Calculated properties

formula	symmetry	case	method	remark	result	experimental value
LuBiO3	C2/c	(111) surface, ending in half a plane of O over Bi, from the bulk band edges	HSE06	-	electron affinity 2.07 eV	-
Mg2Ir2Ge	Immm	(101) face, terminated by Ge over Mg	r²SCAN	-	work function 4.26 eV	-
ThCr2Si2-type BaCo2As2	I4/mmm	(101) face, terminated by As over Co	r²SCAN	-	moment within spheres of topmost atoms (Co) 1.55 μB	-
ZnTe	F-43m	As on Te's site	r²SCAN+rVV10 with HSE06 band edges	-	transition level above valence band (0/-1) 0.07 eV; transition level below conduction band (0/-1) 2.24 eV	ZnTe (F-43m): defect level above the valence band = 79 meV (for As, acceptor)
RbAgSe4	P212121	N at the Se position, site 4a at 0.14 0.36 0.82	HSE06	-	transition level above valence band (+1/0) 0.29 eV; transition level below conduction band (+1/0) 1.65 eV; transition level above valence band (0/-1) 1.25 eV; transition level below conduction band (0/-1) 0.69 eV	-
β-Ga2O3	C2/m	Mg on Ga's site next to S on O's site	HSE06	Mg_Ga–S_O(+5) has rearranged away from the named sites; Mg_Ga–S_O(+5) may not be converged; shallow levels aren't counted	highest stable charge 5 e	-
Sc2CoIn	P4/mmm	neutral Co-site vacancy, Co-rich	r²SCAN	-	unrelaxed formation energy 1.36 eV; change of net moment -2 μB	-
ordered Zr0.5Ti0.5N	P4/mmm	Si in dilute solid solution	r²SCAN	it replaces Zr; with a chemical potential of -2.88 eV for the replaced atom	heat of solution from its element 1.16 eV	-